Simulation summary

crystal; symmetry; case; functional; remark; midgap formation energy [eV]
Hf3Ba2O8; No. 12; vacant O site (VO), Wyckoff position 8j (0.09, 0.22, 0.89), chemical potential limit giving the lowest defect formation energy; r²SCAN with HSE06 band edges; -; -0.80
Tm4O7BCl; No. 14; H interstitial (H_{i}), Δμ at the growth limit of lowest defect ΔH_f; r²SCAN with HSE06 band edges; -; 1.70
NOS2Y3; No. 12; manganese atom occupying an yttrium lattice site, site 4i at 0.39 0 0.06, in the growth that favours it most; r²SCAN with HSE06 band edges; -; 2.26
GaCuTeSe; No. 9; vacant Se site (VSe), Δμ at the growth limit of lowest defect ΔH_f; r²SCAN+rVV10 with HSE06 band edges; -; 1.97
kotoite-type Mg3B2O6; -; substitutional N impurity at the O site (NO), Wyckoff position 4g (0.25, 0.68, 0), chemical potential limit giving the lowest defect formation energy; r²SCAN with HSE06 band edges; -; 2.02
HfInCuS4; No. 74; antisite In on the Cu sublattice (InCu), Δμ at the growth limit of lowest defect ΔH_f; r²SCAN with HSE06 band edges; further charges may be stable; -0.43